Calculated properties

According to r²SCAN, Te_Cu at the ESF on the (111) plane in Cu (space group Fm-3m, #225) has a Bader charge of Te (on the site nearest the fault plane) of -0.15 e, a distance from Te to its nearest atom (on the site nearest the fault plane) of 2.619 Å, a Bader charge of Te (far from the fault) of -0.15 e, a distance from Te to its nearest atom (far from the fault) of 2.62 Å and a relaxation volume (far from the fault) of 13.5 Å³. According to r²SCAN, Te on Au's site at the top of the slip by 1/6[11-2] on (111) in Au (space group Fm-3m) has a Bader charge of Te (on the site nearest the fault plane) of 0.36 e, a distance from Te to its nearest atom (on the site nearest the fault plane) of 2.878 Å, a Bader charge of Te (far from the fault) of 0.38 e, a distance from Te to its nearest atom (far from the fault) of 2.973 Å and a relaxation volume (far from the fault) of 9.5 Å³. According to r²SCAN, substitutional Te on the Ir site at the (111) intrinsic stacking fault in Ir (space group Fm-3m, #225) has a Bader charge of Te (on the site nearest the fault plane) of 0.73 e, a distance from Te to its nearest atom (on the site nearest the fault plane) of 2.756 Å, a Bader charge of Te (far from the fault) of 0.72 e, a distance from Te to its nearest atom (far from the fault) of 2.756 Å and a relaxation volume (far from the fault) of 5.9 Å³. According to r²SCAN, Te substituting for N at the I2 intrinsic stacking fault on (0001) in AlN (space group P6_3mc, #186) (charge state +1) has a Bader charge of Te (on the site nearest the fault plane) of -1.60 e, a distance from Te to its nearest atom (on the site nearest the fault plane) of 2.395 Å, a Bader charge of Te (far from the fault) of -1.61 e and a distance from Te to its nearest atom (far from the fault) of 2.399 Å. At the r²SCAN level, substitutional Te solute on the N site at the (0001) growth fault (I1) in GaN (space group P6_3mc, #186) (charge state +1) shows a Bader charge of Te (on the site nearest the fault plane) of -0.67 e, a distance from Te to its nearest atom (on the site nearest the fault plane) of 2.425 Å, a Bader charge of Te (far from the fault) of -0.68 e and a distance from Te to its nearest atom (far from the fault) of 2.426 Å.